{"formula": "AgAlTe2", "sg": "#166", "case": "Bi_Te, 1 in every 14 substituted", "xc": "GGA-PBEsol", "density of states within about 0.4 eV of the Fermi level [states/eV per atom]": 0.376}
{"formula": "Ir2PtNiSi4", "sg": "Pm", "case": "Al substituting for Si (site 2 of 4), 1 in 16", "xc": "vdW-DF2", "density of states within about 0.4 eV of the Fermi level [states/eV per atom]": 0.259}
{"formula": "cubic perovskite BiKO3", "xc": "WC", "remark": "doubtful", "density of states within about 0.4 eV of the Fermi level [states/eV per atom]": 0.382}
{"formula": "α-NiS", "xc": "LDA", "density of states within about 0.4 eV of the Fermi level [states/eV per atom]": 0.671}
{"formula": "Al4NiPt3", "sg": "#146", "case": "Zn_Ni, 1 in every 4 substituted", "xc": "r²SCAN", "density of states within about 0.4 eV of the Fermi level [states/eV per atom]": 0.139}
{"formula": "Heusler Ag2InLi", "case": "V_In^{0}, 32-atom supercell", "xc": "PW91", "density of states within about 0.4 eV of the Fermi level [states/eV per atom]": 0.298}
{"formula": "CGe3Si2", "sg": "#156", "case": "Ga_Si (site 1 of 2), 1 in every 8 substituted", "xc": "AM05", "density of states within about 0.4 eV of the Fermi level [states/eV per atom]": 0.120}
{"formula": "Hf4WC5", "sg": "Immm", "xc": "GGA-PBEsol", "density of states within about 0.4 eV of the Fermi level [states/eV per atom]": 0.259}
{"formula": "AlHf", "sg": "#187", "xc": "LDA", "density of states within about 0.4 eV of the Fermi level [states/eV per atom]": 0.936}
{"formula": "ordered W0.75Mo0.25Si2", "sg": "#10", "xc": "GGA-PBE", "density of states within about 0.4 eV of the Fermi level [states/eV per atom]": 0.122}
{"formula": "C5HfMo2Nb2", "sg": "#44", "xc": "PW91", "density of states within about 0.4 eV of the Fermi level [states/eV per atom]": 0.460}
{"formula": "HfSe3TeZr", "sg": "#156", "case": "As_Te, 1 in every 4 substituted", "xc": "rev-vdW-DF2", "density of states within about 0.4 eV of the Fermi level [states/eV per atom]": 0.247}